At the DFT (r2SCAN) level, BaPaUO₆ (P-31c, No. 163) shows an electron effective mass m* of 4.90 m0.
According to r2SCAN+rVV10, Pu2O2BrCl (P4mm) has an electron effective mass m* of 3.80 m0.
According to r2SCAN+U, MnInO3 (P21/m) has an electron effective mass m* of 0.52 m0.
According to DFT (r2SCAN), Ca2MoN3 (P-1) has an electron effective mass m* of 1.00 m0.
According to DFT (r2SCAN), Ca₇H₁₂At₂ (P-6, No. 174) has an electron effective mass m* of 2.40 m0.
At the r2SCAN+U+rVV10 level, WP₅O₁₅ (P2₁/m, No. 11) shows an electron effective mass m* of 19.00 m0.
At the DFT (r2SCAN) level, Na₂HF (R-3m, No. 166) shows an electron effective mass m* of 0.55 m0.
At the DFT (r2SCAN) level, barium tetrafluoridobromate(III) (I-4, No. 82) shows an electron effective mass m* of 7.30 m0.
At the DFT (r2SCAN) level, LaCuZnP₂ (P3m1, No. 156) shows an electron effective mass m* of 0.36 m0.
According to r2SCAN+rVV10, C14H11Br2N3O2 (P-1) has an electron effective mass m* of 33.00 m0.
According to r2SCAN+rVV10, Rb₃CeAc₂Se₆ (C2/m, No. 12) has an electron effective mass m* of 25.00 m0.
At the DFT (r2SCAN) level, K₃CdB₅O₁₀ (P2₁/c, No. 14) shows an electron effective mass m* of 0.61 m0.
At the r2SCAN+rVV10 level, Ca₃LaSb₃ (P2₁3, No. 198) shows an electron effective mass m* of 2.40 m0.
According to r2SCAN+U, Na₂NiV₂O₄F₆·2H₂O (P2₁/c, No. 14) has an electron effective mass m* of 7.70 m0.
According to r2SCAN+rVV10, EuAg₂GeSe₄ (I222, No. 23) has an electron effective mass m* of 0.40 m0.
At the r2SCAN+rVV10 level, Ba₂ZnTe₂F₂ (P-4m2, No. 115) shows an electron effective mass m* of 0.31 m0.
At the r2SCAN+rVV10 level, gold monosulfide (C2/m, No. 12) shows an electron effective mass m* of 0.33 m0.
At the DFT (r2SCAN) level, LiB13C2 (Imma) shows an electron effective mass m* of 0.93 m0.
According to DFT (r2SCAN), Ag₃ReCl₂F₆ (C2/m, No. 12) has an electron effective mass m* of 7.00 m0.
At the DFT (r2SCAN) level, MgMn₂S₄ (Imma, No. 74) shows an electron effective mass m* of 0.83 m0.
According to r2SCAN+U, Li₂VO₂F₂ (Cm, No. 8) has an electron effective mass m* of 20.00 m0.
According to r2SCAN+rVV10, C₈H₉ClN₄O (P-1, No. 2) has an electron effective mass m* of 2.60 m0.
According to DFT (r2SCAN), beta-hexaboron monoxide has an electron effective mass m* of 0.35 m0.
According to DFT (r2SCAN), SrCa₂TeO₆ (R-3, No. 148) has an electron effective mass m* of 0.52 m0.